Calculated properties

[PBEsol on r2SCAN+rVV10 geometries] substrate-free ZrO2 film with a thickness of 6 cation layers, cut parallel to the (001) plane of the polar Pca21 crystal, polar axis along c, 1×2 cell of 53 Å² with 1 Zn on Zr sites in the middle layers, 1 O vacancy, and 2 each of OH⁻ added on the positive face and H⁺ on the negative face (remark: not checked against measurements; the doped film is only metastable; includes a rearrangement of a face; sensitive to the arrangement of H; its sign can depend on which middle layer the dopants took): Δ[E_vac(+P face) − E_vac(−P face)] on doping = -1.42 eV
[LDA on r2SCAN+rVV10 geometries] substrate-free ZrO2 film with a thickness of 6 cation layers, cut parallel to the (001) plane of the polar Pca21 crystal, polarization along c, 1×2 cell, OH⁻-capped positive face and H⁺-capped negative face with 2 of each per cell, 1 Y replacing Zr with 1 extra H on interstitial sites per 53 Å² cell, dopants in the outermost cation layer of the H⁺-capped face (remark: not checked against measurements; sensitive to the arrangement of H): Δ[E_vac(+P face) − E_vac(−P face)] on doping = 0.00 eV
[PBEsol on r2SCAN+rVV10 geometries] a free-standing (001) film of 6 cation layers cut from polar orthorhombic (Pca21) ZrO2, polar axis c, 1×2 cell, with 2 × (OH⁻ added on the positive face and H⁺ added on the negative face), doped with 1 Hf for Zr per 53 Å² cell, dopants in the outermost cation layer at the polarization's positive face (remark: not checked against measurements; sensitive to the arrangement of H): Δ[E_vac(+P face) − E_vac(−P face)] on doping = 0.05 eV
[PBEsol on r2SCAN+rVV10 geometries] substrate-free HfO2 film with a thickness of 6 cation layers, cut parallel to the (001) plane of the polar Pca21 crystal, polar axis c, 1×2 cell, 2 OH⁻ on the positive face and 2 H⁺ on the negative face, co-doped with 1 Nb for Hf and 1 N for O per 52 Å² cell, dopants in the outermost cation layer at the negative face (remark: not checked against measurements; sensitive to the arrangement of H): Δ[E_vac(+P face) − E_vac(−P face)] on doping = -1.08 eV